Computed values

Within r2SCAN+D4, rhombohedral Sb2Po3 (R-3m) is found to have a theoretical offset of the lowest direct gap above the band gap Eg in a free-standing single layer of 0.26 eV, a monolayer ionization potential of 4.58 eV, a vacuum-level shift from one side of a freestanding layer to the other of 0.00 eV, a theoretical ΔEg (free-standing 1L − bulk) of 0.36 eV and a 2D magnetization M2D of a freestanding layer of 0 μB per nm².
Within DD-r2SCANH with spin-orbit coupling, BaCa2Bi2 (P-3m1) is found to have a theoretical bandgap energy of 1.54 eV.
Within DFT-PBE, GdRu2SiC (Cmcm) is found to have a density ρ of 8.67 g/cm³, an E_hull (compound itself excluded from the hull) of -76 meV/atom, a cohesive energy of 6.52 eV per atom and a D(EF) of 0.50 per eV per atom.
Within r2SCAN+U, tetragonal RbCoO2 (P4_12_12) is found to have a volume per atom of 16.6 A^3/atom.